formula, case, theory, remark, "segregation energy at the most stable site, relative to the most stable site in bulk Cu (negative = bound) [eV]"
C at the Σ3(111)[1-10] coherent twin boundary in fcc Cu, 1.51 solute atoms per nm², RPBE, the same calculation in r2SCAN missed its lab check; the solute's site lies off the boundary plane, -0.03